formula	case	method	remark	result
adsorbed Al(CH3)2 on IrAl(110) (mixed Al/Ir termination, Cl precoverage 7.8 nm⁻²)	in-plane cell area 1.02 nm²	RPBE//rev-vdW-DF2	the same calculation in rev-vdW-DF2 missed its lab check on clean surfaces	formation energy (against Al(s), CH4(g) and H2(g)) 0.41 eV
a-InGaZnO (In:Ga:Zn = 1:4:1) with one O atom replaced by F	O site, pre-defect bonds 1.81/1.91 Å to Ga and 2.12 Å to In, E_F = E_C, vs. ½F2 and ½O2	HISS	a learned potential made the glass; not checked against measurements; one site in one model	formation energy (charge +1) -0.75 eV
V_O near the a-La2O3/a-SiO2 interface	distance to interface 1 = 6.0 Å, in a-SiO2, Si coordination number 2, E_F − E_VBM(a-La2O3) = 0, μ from the O2 molecule	r²SCAN	one site in one model; not checked against measurements	formation energy (charge +2) 6.55 eV; formation energy (charge +1) 6.44 eV; formation energy (charge 0) 5.80 eV; formation energy (charge -1) 11.14 eV; formation energy (charge -2) 14.77 eV
NH2NH adsorbed on Ir(111) precovered with 7.8 Cl per nm²	1.03 nm² cell	RPBE//rev-vdW-DF2	the same calculation in rev-vdW-DF2 missed its lab check on clean surfaces; the search may have missed a lower arrangement of the layer	formation energy (against NH3(g) and H2(g)) 1.94 eV; change in adsorption energy from the clean surface (positive if weaker) 0.53 eV
CH3CHI adsorbed on the (0001) surface of Ru precovered with 3.1 Me-amd per nm²	1.59 nm² cell, Me-amd: N,N'-dimethylacetamidinate	optB88-vdW//rev-vdW-DF2	the same calculation in rev-vdW-DF2 missed its lab check on clean surfaces	formation energy (against CH4(g), HI(g) and H2(g)) 2.59 eV
fluorine interstitial defect in amorphous In-Ga-Zn oxide of metal composition In:Ga:Zn = 3:2:1	site where it relaxes to a fluoride ion in the -1 charge state, F coordinated to two Zn (2.06, 2.16 Å) and one In (2.58 Å), Fermi level at the CBM, referenced to ½F2	HISS	a learned potential made the glass; not checked against measurements; one site in one model; includes a lasting rearrangement of the glass	formation energy (charge -1) -4.06 eV
CH2OH adsorbed on Mo(110) precovered with 2.3 acac per nm²	1.75 nm² cell, acac: acetylacetonate	RPBE//rev-vdW-DF2	the same calculation in rev-vdW-DF2 missed its lab check on clean surfaces; the layer has a lower arrangement that the search missed	formation energy (against CH4(g), H2O(g) and H2(g)) 1.99 eV
Ni(CH2CHCH2)Cp adsorbed on Ni/Si-terminated NiSi(111) precovered with 1.7 CH2CHCH2 per nm²	1.16 nm² cell	RPBE//rev-vdW-DF2	the same calculation in rev-vdW-DF2 missed its lab check on clean surfaces	formation energy (against Ni(CH2CHCH2)Cp(g)) -0.27 eV